First-principles data

rhombohedral HgSbTe3Tl (space group R-3m) | HSE06 | computed E_g^dir 0.97 eV